Calculated properties

formula & system & functional & remark & result \\
\hline
SiO₂/Si₀.₇₅Ge₀.₂₅(001) interface with the Si₀.₇₅Ge₀.₂₅ strained to Si & Si dangling bond (backed by two Si and one Ge, a centre of the Pb family) with B in place of the Si near the interface, d_int = 0.9 Å (in Si₀.₇₅Ge₀.₂₅, from interface #1) & HSE06 & one site in one model; not checked against measurements & passivation reaction energy (negative if exothermic) exchanging atoms with α-rhombohedral B and Si (Fermi level at mid-gap of Si0.75Ge0.25) 0.05 eV \\
a Si dangling bond (backed by three Si) with B in place of the Si near the interface of HfSiO4 on Si(001) & 0.6 Å into the Si from interface 2, the lower (001) face of Si against HfSiO4 & HSE06 & one site in one model; not checked against measurements & passivation reaction energy (negative if exothermic) exchanging atoms with α-rhombohedral B and Si (Fermi level at mid-gap of Si) 0.45 eV \\